Computed values

[the study of a defect (r2SCAN+rVV10, against HSE06's band edges)] Cd4Te3Se [P-43m], substitutional germanium on the tellurium site: defect formation energy for a midgap Fermi level, minimized over the allowed atomic chemical potentials = 2.03 eV
[the study of a defect (r2SCAN, against HSE06's band edges)] Y2HfO5 [Cmcm], interstitial Li: defect formation energy for a midgap Fermi level, minimized over the allowed atomic chemical potentials = -1.39 eV, energy to form the interstitial from its elemental reservoir at a mid-gap Fermi level = -1.69 eV
[the study of a defect (r2SCAN, against HSE06's band edges, with one trapped carrier's self-interaction removed)] CaTi2O5 [Pmmn], substitutional potassium on the calcium site: defect formation energy for a midgap Fermi level, minimized over the allowed atomic chemical potentials = 1.29 eV, ΔHf of the defect at EF = E_VBM + Eg/2 on its energetically preferred site, in its most favorable growth limit = 1.29 eV
[the study of a defect (r2SCAN, against HSE06's band edges)] CsLi2Cl3 [Pbcn], interstitial hydrogen atom: defect formation energy for a midgap Fermi level, minimized over the allowed atomic chemical potentials = 2.19 eV
[the study of a defect (r2SCAN+rVV10, against HSE06's band edges)] MgHg2Cd2Te5 [I-4m2], interstitial carbon atom: defect formation energy for a midgap Fermi level, minimized over the allowed atomic chemical potentials = 4.93 eV, energy to form the interstitial from its elemental reservoir at a mid-gap Fermi level = 4.93 eV
[the study of a defect (r2SCAN+rVV10, against HSE06's band edges)] Sr2Bi2Se5 [P-3m1], interstitial F: defect formation energy for a midgap Fermi level, minimized over the allowed atomic chemical potentials = 0.48 eV, energy to form the interstitial from its elemental reservoir at a mid-gap Fermi level = -3.62 eV
[the study of a defect (r2SCAN+rVV10, against HSE06's band edges)] CuGaTeSe [I212121], substitutional antimony on the tellurium site: defect formation energy for a midgap Fermi level, minimized over the allowed atomic chemical potentials = 0.67 eV
[the study of a defect (r2SCAN, against HSE06's band edges)] zirconia (ZrO2) [P42/nmc], interstitial zinc atom: defect formation energy for a midgap Fermi level, minimized over the allowed atomic chemical potentials = 2.01 eV, energy to form the interstitial from its elemental reservoir at a mid-gap Fermi level = 2.01 eV
[the study of a defect (r2SCAN+rVV10, against HSE06's band edges)] Cu2ZnGeTe3S [Cm], interstitial hydrogen atom: defect formation energy for a midgap Fermi level, minimized over the allowed atomic chemical potentials = 1.65 eV
[the study of a defect (r2SCAN, against HSE06's band edges, with one trapped carrier's self-interaction removed)] Bi10Mo3O24 [C2], interstitial aluminum atom: defect formation energy for a midgap Fermi level, minimized over the allowed atomic chemical potentials = 1.26 eV, energy to form the interstitial from its elemental reservoir at a mid-gap Fermi level = -3.80 eV
[the study of a defect (r2SCAN, against HSE06's band edges)] MgSiO3 [Pbcn], interstitial Ru: defect formation energy for a midgap Fermi level, minimized over the allowed atomic chemical potentials = 6.02 eV, ruthenium interstitial defect formation energy relative to the pure element, with the Fermi level at midgap = 6.02 eV
[the study of a defect (r2SCAN+rVV10, against HSE06's band edges)] SrSI [C2/m], As on S's site: defect formation energy for a midgap Fermi level, minimized over the allowed atomic chemical potentials = 2.70 eV
[the study of a defect (r2SCAN, against HSE06's band edges)] Bi14Mo5O36 [C2], interstitial silver atom: defect formation energy for a midgap Fermi level, minimized over the allowed atomic chemical potentials = 1.31 eV, energy to form the interstitial from its elemental reservoir at a mid-gap Fermi level = 1.31 eV
[the study of a defect (r2SCAN+rVV10, against HSE06's band edges)] monoclinic germanium phosphide [C2/m], interstitial chlorine atom: defect formation energy for a midgap Fermi level, minimized over the allowed atomic chemical potentials = 2.85 eV, energy to form the interstitial from its elemental reservoir at a mid-gap Fermi level = 1.03 eV
[the study of a defect (r2SCAN, against HSE06's band edges)] Mg8ZnN6 [P63/mcm], substitutional gold on the magnesium site: defect formation energy for a midgap Fermi level, minimized over the allowed atomic chemical potentials = 3.06 eV
[the study of a defect (r2SCAN, against HSE06's band edges)] bismuth silicon oxide (Bi12SiO20) [I23], substitutional scandium on the silicon site: defect formation energy for a midgap Fermi level, minimized over the allowed atomic chemical potentials = 0.74 eV
[the study of a defect (r2SCAN, against HSE06's band edges)] Cu2GeO3 [Cc], substitutional carbon on the oxygen site: defect formation energy for a midgap Fermi level, minimized over the allowed atomic chemical potentials = 3.66 eV, ΔHf of the defect at EF = E_VBM + Eg/2 on its energetically preferred site, in its most favorable growth limit = 3.66 eV
[the study of a defect (r2SCAN+rVV10, against HSE06's band edges)] Ba7Bi4O [C2/m], interstitial sulfur atom: defect formation energy for a midgap Fermi level, minimized over the allowed atomic chemical potentials = 1.36 eV, energy to form the interstitial from its elemental reservoir at a mid-gap Fermi level = -2.54 eV
[the study of a defect (r2SCAN+rVV10, against HSE06's band edges)] Mg3CdTe4 [P-43m], interstitial Cu: defect formation energy for a midgap Fermi level, minimized over the allowed atomic chemical potentials = 1.06 eV, energy to form the interstitial from its elemental reservoir at a mid-gap Fermi level = 1.06 eV
[the study of a defect (r2SCAN+rVV10, against HSE06's band edges)] Ga4Sb3As [P-43m], interstitial Co: defect formation energy for a midgap Fermi level, minimized over the allowed atomic chemical potentials = 1.76 eV, energy to form the interstitial from its elemental reservoir at a mid-gap Fermi level = 1.60 eV
[the study of a defect (r2SCAN+rVV10, against HSE06's band edges)] InAl3Sb4 [P-43m], substitutional palladium on the aluminum site: defect formation energy for a midgap Fermi level, minimized over the allowed atomic chemical potentials = 2.26 eV
[the study of a defect (r2SCAN+rVV10, against HSE06's band edges)] K6CdTe4 [P63mc], substitutional antimony on the tellurium site: defect formation energy for a midgap Fermi level, minimized over the allowed atomic chemical potentials = 1.04 eV
[the study of a defect (r2SCAN, against HSE06's band edges, with one trapped carrier's self-interaction removed)] strontium metasilicate (SrSiO3) [Pm-3m], substitutional silver on the strontium site: defect formation energy for a midgap Fermi level, minimized over the allowed atomic chemical potentials = 0.83 eV
[the study of a defect (r2SCAN+rVV10, against HSE06's band edges)] NiAs-type magnesium telluride [P63/mmc], substitutional iodine on the tellurium site: defect formation energy for a midgap Fermi level, minimized over the allowed atomic chemical potentials = -0.34 eV